According to HSE06 on r²SCAN geometries, a Ga atom (bonded to 4 O; to 5 O without the defect; 2.15 Å from the defect) at an O vacancy (charge +2; the missing O was bonded to 2 Ga and 1 Zn; nearest metals Ga at 2.1 Å, Zn at 2.2 Å, Ga at 2.6 Å, Zn at 3.0 Å and In at 3.2 Å) in amorphous InGaZnO4 (remark: such values missed their lab check; a learned potential made the glass) has a quadrupole coupling C_Q of ⁷¹Ga of -14.3 MHz.
According to LAK on r²SCAN geometries, a Ga atom (bonded to 4 O; 3.10 Å from the defect) at an O vacancy holding one H (charge +1; as H on metal; the missing O was bonded to 1 In, 1 Ga and 1 Zn; nearest metals Zn at 1.7 Å, Ga at 2.0 Å, In at 2.6 Å, Ga at 3.1 Å and Ga at 3.2 Å) in amorphous In-Ga-Zn oxide (In:Ga:Zn = 1:3:2) (remark: such values missed their lab check; a learned potential made the glass) has a quadrupole coupling C_Q of ⁷¹Ga of 16.4 MHz.
According to HSE06 on r²SCAN geometries, a Ga atom (bonded to 4 O at 1.84 to 1.90 Å) (the higher in coupling of 2 such) in amorphous Ga2O3 (a-Ga2O3) (pristine, quenched model 4) (remark: such values missed their lab check; a learned potential made the glass; the sign means little, as η is near 1) has a quadrupole coupling C_Q of ⁷¹Ga of 15.6 MHz.
At the LAK on r²SCAN geometries level, a Ga atom (bonded to 5 O; 2.96 Å from the defect) at interstitial H (charge -1; as H on metal; nearest metals In at 1.8 Å, In at 2.0 Å, In at 3.0 Å, Ga at 3.0 Å and Zn at 3.2 Å) in a-InGaZnO (In:Ga:Zn = 2:1:2) (remark: such values missed their lab check; a learned potential made the glass; usually not the lowest form at this charge) shows a quadrupole coupling C_Q of ⁷¹Ga of 26.1 MHz.
According to HSE06 on r²SCAN geometries, a Ga atom (bonded to 4 O at 1.80 to 1.86 Å) in a-InGaZnO (In:Ga:Zn = 2:2:1) (pristine, quenched model 6) (remark: such values missed their lab check; a learned potential made the glass) has a quadrupole coupling C_Q of ⁷¹Ga of -17.1 MHz.